formula & space group & functional & mixing energy relative to CaSe and SrSe in the P63/mmc structure [meV atom⁻¹] \\
\hline
Sr2CaSe3 & Cmcm & DFT-HSE06 & 10.29 \\